Computed values

| compound | symmetry | case | theory | calculated band-gap energy [eV] | experiment |
|---|---|---|---|---|---|
| lead tin zinc sulfide Pb2SnZnS4 | Pm | - | r2SCANh | 2.04 | - |
| zinc indium bismuth selenide Zn3InBiSe6 | R3 | - | r2SCAN | 1.57 | - |
| rock-salt HgSe | Fm-3m | started as I4/mmm | HSE06 | 0.00 | HgSe (F-43m): band gap = 0.0 eV (zero-gap material) |
| cooperite (PtS) | - | (001) plane strained biaxially by -0.75% | HSE06@PBE | 1.49 | unstrained PtS (P42/mmc): band gap = 0.64 eV (thermal gap) |
| intermetallic LaNiAl | C2/m | applied [010]–[100] shear of +2.25% | HISS+SOC | 0.00 | unstrained LaNiAl (phase not stated): band gap = 0 eV (a metal, no gap) |
| L12 FePd3 | Pm-3m | no spin | rSCAN | 0.00 | FePd3 (Pm-3m): band gap = 0 eV (a metal, no gap) |
| Zn2Si2P3Sb | C2 | constrained to the Zn2Si2As3Sb lattice | HSEsol | 1.51 | - |
| intermetallic Pd3Co2AgIn2 | R3m | - | HISS | 0.00 | - |
| Ga2Al2PAs3 | P3m1 | - | mBJ | 1.89 | - |
| hafnium niobium palladium silicide HfNb2Pd15Si3 | Cmmm | - | HSE06 | 0.00 | - |
| YPtMn | Pmma | on the lattice of YNiMn | PBEsol+SOC | 0.00 | - |
| tetragonal WO3 | P4/nmm | - | BLYP | 0.70 | WO3 (P21/c): band gap = 2.75 eV (crystalline) |
| calcium cadmium oxide Ca3CdO4 | Pmmm | - | r2SCAN | 2.77 | - |
| calcium lead tin telluride CaPbSn2Te4 | Imma | Imma ordered phase, 46% dissimilar pairs | HSE06 | 0.87 | - |
| AgCuHgZrS4 | I-4 | - | HSE06 | 1.61 | - |
| niobium phosphide NbP2 | C2/m | (001) plane strained biaxially by +3% | HSE03 | 0.00 | - |
| intermetallic FePd2Cu | I4/mmm | AFM ↑↓↑↓ | WC | 0.00 | - |
| hafnium iridium iron boride HfIrFeB2 | I-4m2 | - | HISS | 0.00 | - |
| indium lead fluoride In2PbF4 | I4/mmm | - | evGW0@r2SCAN | 2.47 | - |
| intermetallic Sc3Cu4 | I4/mmm | - | MS-PBEl | 0.00 | - |
| BeZnSeTe | Ima2 | - | r2SCAN+D3(BJ) | 2.03 | - |
| intermetallic TiNb11 | Cmmm | -2% axial strain in the [100] direction | PBEsol | 0.00 | - |
| C7H16F3NO3S | P-1 | at a pressure of 1 GPa | HSE06+D3 | 8.13 | - |
| potassium manganese chloride K3MnCl5 | I4/mcm | ferromagnetic (101) planes stacked antiferromagnetically | r2SCAN | 4.07 | - |